Computed values

Crystal; Symmetry; Case; Method; Remark; Result
reaction Sc(acac)3* → Sc(acac)2* + acac* on Al/Sc-terminated Al3Sc(111) precovered with 15.3 Al per nm²; -; 2.03 nm² cell, acac: acetylacetonate; harmonic transition-state theory on optB88-vdW//rev-vdW-DF2; "the same calculation in rev-vdW-DF2 missed its lab check on clean surfaces' barriers; the barrier may be far too high, as the path may not begin at the reactant's lowest pose; the surface itself rearranges; DFT didn't follow the whole path; may be too fast, as any rise to the separated fragments isn't counted"; log10 of the probability of reaction per surface impingement from the gas at 300 °C 0.0
α-Al2O3(0001) bearing 15.3 bridging OH per nm² (hydroxylated); -; reaction O-H* + Ta(NtBu)(NMe2)3 → O-Ta(NtBu)(NMe2)2* + HNMe2 (first ligand exchange), periodic cell with a 1.37 nm² cross section; r2SCAN+rVV10; other bonds change too; ΔZPE (separated reactants → separated products) 0.00 eV
*HCOOH → *CHOH + *O on (CH3)3CN*-precovered Mo(110), 1.7 (CH3)3CN* nm⁻²; -; simulation cell of 1.75 nm² in the surface plane; rev-vdW-DF2; this method missed its lab check on clean surfaces' barriers; "activation energy from the adsorbed reactant 0.41 eV; activation energy of the reverse reaction from the separately adsorbed products 1.62 eV"
4H-silicon carbide; -; beryllium dopant on a silicon site complexed with a nitrogen dopant on a carbon site, 4H polytype, charge 0, spin 1/2, on the hexagonal site of C and the hexagonal site of Si, about Cs symmetry, nucleus: C with 4 Si at 1.89 to 1.91 Å, 2.98 Å from the atom with the most spin, mean of 2 alike; DD-PBE0 on HSE06 geometries; -; "¹³C Fermi contact term a 9.66 MHz; b(¹³C) (where A∥ = a + 2b) 6.41 MHz; Voronoi spin population of the atom 0.057 electrons"
8-formula-unit perovskite SrZrO3 cell containing 2 K substituted for Sr and 1 vacant O site; -; most stable configuration found, stress-free, Pm symmetry, pseudocubic setting (a ≤ b ≤ c); r2SCAN+rVV10; "not checked against measurements; includes local shifts around the defects"; "average a-axis polar displacement of zirconium atoms 0.013 angstrom; site-averaged Zr polar displacement δb 0.008 angstrom; average c-axis polar displacement of zirconium atoms 0.000 angstrom"
B_Si–H complex near the SiO2/Si(001) interface (model 3); -; 3.5 Å on the silicon side of interface no. 1; HISS; "one site in one model; the same calculation in HSE06 missed its lab check"; ε(0/-1) − E_VBM, Si 1.19 eV
Re (rhenium); #194; under uniaxial tension along [2-1-10], all other stress components relaxed; r²SCAN; in r2SCAN the structure is unstable, or nearly so, even before it's strained; "separation of the neighboring rhenium atoms pulled apart most under tensile loading to 0% strain 2.756 angstrom; separation of the neighboring rhenium atoms pulled apart most under tensile loading to 1% strain 2.784 angstrom; separation of the neighboring rhenium atoms pulled apart most under tensile loading to 2.5% strain 2.825 angstrom; separation of the neighboring rhenium atoms pulled apart most under tensile loading to 5% strain 2.894 angstrom; separation of the neighboring rhenium atoms pulled apart most under tensile loading to 7.5% strain 2.963 angstrom"
amorphous In-Zn oxide (In:Zn = 5:1); -; "O atom (bonded to 3 In and 1 Zn; 3.14 Å from the defect) at interstitial H (charge +1; as a hydroxyl; nearest metals Zn at 2.4 Å, In at 2.6 Å, In at 2.7 Å, In at 2.8 Å and Zn at 2.8 Å)"; r²SCAN; "not checked against measurements; a learned potential made the glass; without the cell's charged background, about 0.2 eV higher per unit of positive charge; with the core hole its sign may differ"; "ΔEB(O 1s, initial state) with respect to the pristine-film O average 0.05 eV; O 1s binding energy shift in the initial-state approximation, relative to the same atom without the defect 0.01 eV"
an α-In2Se3-type monolayer of AlInTe3 (Te-Al-Te-In-Te from the bottom); -; the polar form is the one with its fourfold metal below, uniform polarization reversal at fixed lattice, starting with the fourfold metal below and sixfold above, s is the path length over all atoms; r2SCAN+rVV10; not checked against measurements; "relative energy at s = 0.36 Å 5.3 meV per 5-atom cell; relative energy at s = 0.82 Å 23.8 meV per 5-atom cell; relative energy at s = 1.31 Å 55.2 meV per 5-atom cell; relative energy at s = 1.71 Å 86.6 meV per 5-atom cell; relative energy at s = 2.19 Å 121.8 meV per 5-atom cell; relative energy at s = 2.62 Å 145.7 meV per 5-atom cell"
rocksalt magnesium oxide; -; boron dopant on a magnesium site complexed with a fluorine dopant on an oxygen site, charge 0, atom: B with 2 O at 1.46 to 1.47 Å and 3 Mg at 2.30 to 2.35 Å, part of the defect; r2SCAN ΔSCF; such values missed their lab check, which had only other elements; "B 1s core-level binding energy shift relative to substitutional B on the Mg site in charge state +1 -3.55 eV; initial-state term of ΔEB(B 1s) (reference: B on the Mg site, defect charge +1) -2.81 eV; final-state component of the B 1s CLS (vs. B_Mg with q = +1) -0.74 eV"
ZrN(100) + 14.3 F/nm² (adsorbed on the bare surface); -; reaction 1/2 F2(g) → F(surface), lateral cell area of 0.84 nm²; r2SCAN+rVV10; "not checked against measurements; a rebuilt layer, which a real surface needn't reach; the slab may be too thin"; "avg. reaction energy, zero to current coverage -4.77 eV; mean reaction energy between 9.5 nm⁻² and this coverage -4.40 eV"
the aqueous oxidation of the Si-Si bond of SiH3-SiH3 (a cluster model of silicon) by Cl2; -; 3 further explicit waters, etchant at 1 mol/L, one-step oxidation; r2SCAN-D4/SMD//B3LYP-D4; this method missed its lab check; "free energy of the pre-reaction complex with respect to the isolated reactants at 25 °C 29.7 kJ/mol; Gibbs energy of the transition state relative to the separated reactants (Si-O forms, Si-Cl forms, Si-Si breaks, Cl-Cl breaks and 2 H transfers, 25 °C) 77.8 kJ/mol; ΔGPC relative to isolated reactants (T = 25 °C) -349.0 kJ/mol"
CH4* → CH3* + H* on the Sc/Si-terminated ScSi(010) surface (lattice constants c < a < b); -; -; rev-vdW-DF2; this method missed its lab check; "activation energy from the adsorbed reactant 1.20 eV; apparent activation energy relative to the gas-phase reactant 0.94 eV"
*Al(CH3)2Cl → *Al(CH3)Cl + *CH3 on NiAl(110) (Al/Ni-terminated, Ni precoverage 22.4 nm⁻²); -; simulation cell of 0.94 nm² in the surface plane; RPBE//rev-vdW-DF2; "the surface itself rearranges; the program warned about an electronic state; the layer rearranges into a higher form than its reference, and a lower one may exist"; activation energy from the adsorbed reactant 0.76 eV
GaP (F-43m) with Se on 1.56% of the P sites (3.9×10²⁰ cm⁻³); -; periodic array of neutral dopants, at the undoped r2SCAN lattice, no spin-orbit coupling; LAK on r2SCAN geometries; "the same calculation in HSE06 missed its lab check; the sampled k-points may miss some valleys"; "Fermi energy measured from the top of the valence band 2.373 eV; m*e,opt 0.399 m_0; unscreened free-carrier plasma energy 1.15 eV"
aqueous cleavage of the Si-N bond of Si(SiH3)2(NH2)-NHSiH3 (a cluster model of silicon-rich nitride) by water (helped by H3PO4); -; 1 M etchant, 3 more waters treated explicitly, associative channel; ωB97M-V/SMD//B3LYP-D4; "this method missed its lab check; the change with temperature is unreliable; probably overstates the barrier, as another protonated group would leave first; ωB97M-V's Si-N barriers are far below those from measured etch rates"; "effective activation Gibbs energy at 80 °C (maximum rise above the lowest preceding minimum, reactants included) 38.1 kJ/mol; log₁₀(k_TST/s⁻¹) per bond (80 °C, [etchant] = 1 M) 7.2; effective activation Gibbs energy at 160 °C (maximum rise above the lowest preceding minimum, reactants included) 43.9 kJ/mol; log₁₀(k_TST/s⁻¹) per bond (160 °C, [etchant] = 1 M) 7.7"
hydroxylated α-cristobalite SiO2(101) (single silanols, 4.9 OH/nm²); -; "band of the bend of OH bonded to Si (mixed with the Si-O stretch of OH bonded to Si; motion of the slab's own bonds; the 2nd highest in wavenumber of 3 such; one mode per cell) at the reacting site after the step Ge-O-H* + HfCl4 → Ge-O-HfCl3* + HCl (earlier: GeCl4 binds at O-H and loses Cl as HCl, then H2O replaces the grafted group's Cl with OH, releasing HCl (three times)), lateral cell size 1.6 nm²"; PBEsol; "such values missed their lab check in r2SCAN+rVV10; the product may have lower forms"; harmonic vibrational frequency 955 cm-1
cubic dysprosia; -; interstitial palladium; r2SCAN with HSE06 band edges; a lower state may be missing; "0–0 transition energy for hole capture starting from charge state 0 2.85 eV; dFC (hole capture, initial charge state 0) 1.68 eV; photoluminescence linewidth at room temperature for recombination of a valence-band hole with the defect in charge state 0 0.73 eV"
wurtzite GaN alloyed with Mg and Si at 16.7% and 16.7% of the cation sites, respectively; -; (0001) thin film, in-plane biaxial strain 0%, one Ga32Mg8Si8N48 quasirandom supercell, homogeneous ferroelectric switching along the path through the planar h-BN-like configuration; PBEsol; not checked against measurements; "ferroelectric switching energy barrier 498.3 meV per formula unit; end-point energy difference of the switching path (final minus initial) at fixed dopant arrangement 2.6 meV per formula unit; spontaneous polarization Ps (half the switched charge along c) 134.0 μC/cm²"
aqueous [Fe(C4H5O6)(H2O)4]⁺; -; "octahedral, quintet, ligand bound by 1 alcohol OH and 1 carboxyl O, protonated at alcohol O, carboxyl O and coordinated alcohol O; ligand, in any protonation state: L-tartrate"; B3LYP-D4/C-PCM with no outer waters; -; "O–H bond length of the H with the most positive partial charge 0.971 angstrom; ZPVE 528.6 kJ/mol; iron coordination number (CN) 6"
monoclinic P21/c HfO2 co-doped with Ca (3.12%) and Ta (6.25%) on the cation sublattice; -; no applied stress, one SQS realization with cell contents Hf29Ta2CaO64; HSE06 on r2SCAN+rVV10 geometries; not checked against measurements; "HOMO offset relative to the polar orthorhombic Pca2_1 phase, with levels aligned at the anions 0.01 eV; conduction-band-minimum shift from the polar Pca21 phase's value, anion-aligned -0.06 eV"
bare Al(111); -; ordered monolayer of the phosphonic acid C12H24F3O3P (R-PO(OH)2 → RPO3H* + ½ H2, R = 12,12,12-trifluorododecyl), 3.63 molecules per nm², 1 per cell; r2SCAN+rVV10 on rev-vdW-DF2 geometries; "not checked against measurements; a thicker slab binds a little more weakly"; per-molecule reaction energy ΔEr (from the uncoated surface and gaseous reactant, ΔEr < 0 favorable) -3.49 eV
bulkward diffusion of H at Ni(111) (ferromagnetic); -; 14.7 at./nm² of adsorbed H (7 per simulation cell), weakest-bound atom migrating from the shallower (≤ 2.15 Å) to the deeper (2.15–4.3 Å) subsurface region, most stable site in each, others as surface spectators; BEEF-vdW on rescaled rev-vdW-DF2 geometries; not checked against measurements; overall ΔE‡ (no ZPE correction) 0.51 eV
wet-etch step in which liquid water breaks the Si-H bond of the silicon model cluster SiH(SiH3)2-H; -; associative pathway in pure water, 6 extra explicit H2O; r2SCAN-D4/SMD//B3LYP-D4; this method missed its lab check; "effective activation Gibbs energy at 25 °C (maximum rise above the lowest preceding minimum, reactants included) 94.5 kJ/mol; common logarithm of the transition-state theory (TST) rate per bond per second in pure water at 25 °C -3.8"
amorphous In-Ga-Zn oxide (In:Ga:Zn = 2:1:3); -; O atom (bonded to 2 In and 2 Zn at 1.98 to 2.13 Å), defect-free, quenched sample 6; HSE06 on r2SCAN geometries; "such values missed their lab check; a learned potential made the glass"; NQCC C_Q for ¹⁷O -2.95 MHz
clean m-HfO2(-111); -; "N atom (bonded to 2 C and Ta; one of 3 alike) of intact adsorbed Ta(NMe2)5, adsorbed at an areal density of 0.76/nm²"; r2SCAN ΔSCF on r2SCAN+rVV10 geometries; "not checked against measurements; partly dissociated, with a bond stretched by over 18%"; "ΔBE(N 1s) referenced to N with 2 C neighbors and one Ta neighbor in gaseous Ta(NMe2)5, 5-atom average 0.40 eV; N 1s ΔEi, initial-state part, relative to N bonded to 2 C and Ta in gaseous Ta(NMe2)5, averaged over 5 such atoms 1.41 eV; final-state effect in the N 1s core-level binding energy shift with respect to N coordinated to 2 C and Ta in gas-phase PDMAT, averaged over 5 such atoms -1.01 eV"
gaseous Co2(CO)8; -; name: dicobalt octacarbonyl; G0W0@ωB97X-D3(BJ)//ωB97X-D3(BJ); not checked against measurements; "ionisation energy of occupied level 7, counted from the highest, degenerate levels grouped 14.8 eV; ionisation energy of occupied level 8, counted from the highest, degenerate levels grouped 15.0 eV; ionisation energy of occupied level 9, counted from the highest, degenerate levels grouped 15.1 eV; ionisation energy of occupied level 10, counted from the highest, degenerate levels grouped 15.2 eV; ionisation energy of occupied level 11, counted from the highest, degenerate levels grouped 15.4 eV; ionisation energy of occupied level 12, counted from the highest, degenerate levels grouped 15.8 eV"
amorphous In-Ga-Zn oxide (In:Ga:Zn = 2:1:1); -; "O atom (bonded to 1 In, 1 Ga and 2 Zn; 3.03 Å from the defect) at an O vacancy holding one H (charge -1; as H on metal; the missing O was bonded to 3 In and 1 Zn; nearest metals In at 1.8 Å, In at 2.1 Å, Zn at 2.2 Å, In at 2.3 Å and Ga at 3.2 Å)"; LAK on r2SCAN geometries; "such values missed their lab check; a learned potential made the glass; it may ionize in a larger cell; metals trap two of the electrons, and in HSE06 such forms are almost never as stable as charge +1"; NQCC C_Q for ¹⁷O 4.31 MHz
InGaZnO4; P2/m; W on In's site next to a vacancy of Ga, Ga and Zn ordered in rows, charge -1, spin 1/2, on the In site with 6 O at a mean 2.19 Å, about C1 symmetry, nucleus: In with 6 O at 2.13 to 2.31 Å, 3.34 Å from the atom with the most spin; HSE06; sensitive to the k-mesh; "indium-115 quadrupole coupling constant eQV_zz/h 249 MHz; quadrupole asymmetry parameter 0.51; Voronoi spin population of the atom 0.015 electrons; s-projected spin magnetization within the atom's PAW sphere 0.012 electrons; PAW-sphere p spin population of the atom 0.005 electrons; d contribution to the site's PAW-sphere spin magnetisation 0.001 electrons"
monoclinic (P21/c) Hf0.5Zr0.5O2 with Ge on 6.25% of the cation sites and Ti on 6.25% of the cation sites; -; stress-free, one quasi-random Hf14Zr14Ge2Ti2O64 cell; PBEsol; not checked against measurements; relative energy (polar Pca2_1 phase = 0) -47.3 meV per formula unit
a free-standing (001) film of 6 cation layers cut from polar orthorhombic (Pca21) ZrO2; -; polar axis c, 1×2 cell, with 2 × (OH⁻ added on the positive face and H⁺ added on the negative face), doped with 1 Hf for Zr per 53 Å² cell, dopants in the middle layers; PBEsol on r2SCAN+rVV10 geometries; "not checked against measurements; sensitive to the arrangement of H; its sign can depend on which middle layer the dopants took"; doping-induced shift of the vacuum level at the positive polar face relative to that at the negative polar face 0.01 eV
interstitial C near the polar-face SiO2/4H-SiC interfaces, model 3; -; 3.6 Å into the 4H-SiC from interface 2, the C face, (000-1), of 4H-SiC against SiO2, bonded to 1 C + 3 Si at charge +2, bonded to 1 C + 3 Si at charge -2; r²SCAN; "one site in one model; includes a wider rearrangement of the stack; not converged with the cell's size; its depth differs with its charge; the same calculation in HSE06 missed its lab check"; U_eff (q = -1) 0.87 eV